Calculated properties

With DFT-r2SCAN, we obtain for a Zn atom (bonded to 5 O at 1.97 to 2.24 Å) in InGaZnO4 in the amorphous phase (defect-free, quenched sample 6) (remark: such values missed their lab check; a learned potential made the glass) a C_Q(⁶⁷Zn) of 22.9 MHz and an asymmetry parameter of the nuclear quadrupole interaction of 0.30.
Calculations on a Zn atom (bonded to 4 O; 3.37 Å from the defect) at interstitial H (charge +1; as a hydroxyl; nearest metals Zn at 2.3 Å, Zn at 2.4 Å, Zn at 2.4 Å, Zn at 2.6 Å and Zn at 2.7 Å) in amorphous In-Ga-Zn oxide (In:Ga:Zn = 1:1:4) with LAK on r²SCAN geometries (remark: such values missed their lab check; a learned potential made the glass; includes a lasting rearrangement of the glass) yield a C_Q(⁶⁷Zn) of 43.3 MHz.
Calculations on a Zn atom (neighbours O at 1.96, 2.00 and 2.01 Å; H at 1.70 Å; nearest metal Zn at 2.87 Å; 1.7 Å from the defect) at an O vacancy holding one H (charge +1; as H on metal; the missing O was bonded to 1 In and 4 Zn; nearest metals Zn at 1.8 Å, Zn at 2.2 Å, In at 2.2 Å, Zn at 2.6 Å and Zn at 2.7 Å) in amorphous In-Zn oxide (In:Zn = 1:5) with LAK on r²SCAN geometries (remark: such values missed their lab check; a learned potential made the glass) yield a C_Q(⁶⁷Zn) of -14.5 MHz and an asymmetry parameter of the nuclear quadrupole interaction of 0.71.
With LAK on r²SCAN geometries, we obtain for a Zn atom (bonded to 4 O at 1.93 to 2.09 Å) in a-InGaZnO (In:Ga:Zn = 5:1:6) (defect-free, quenched sample 3) (remark: such values missed their lab check; a learned potential made the glass) a C_Q(⁶⁷Zn) of -17.5 MHz.